First-principles data

Within DFT-PBEsol, Fe3Pt2Pd3Mn4 intermetallic (P2/m, no. 10) (remark: not the ground state) is found to have a mean distance d_avg of the 12 nearest atoms from the Mn site of 2.672 Å. Within DFT-PBEsol, MnCo2Ni3 intermetallic (C2/m, no. 12) is found to have a mean distance d_avg of the 12 nearest atoms from the Mn site of 2.491 Å. MnCo2Pd5 intermetallic (Pm, no. 6) was studied in DFT-PBEsol, where its mean distance d_avg of the 12 nearest atoms from the Mn site equals 2.675 Å. Within DFT-PBEsol, MnCrB7C (Pm, no. 6) is found to have a mean distance d_avg of the 12 nearest atoms from the Mn site of 2.129 Å. Within DFT (LDA), Fe2Mn2PdNi intermetallic (Cm, no. 8) (at the lattice parameters of Fe2Pt2PdNi) is found to have a mean distance d_avg of the 12 nearest atoms from the Mn site of 2.622 Å. Within DFT-PBE, MnFeB8 (C2/m) is found to have a mean distance d_avg of the 12 nearest atoms from the Mn site of 2.144 Å.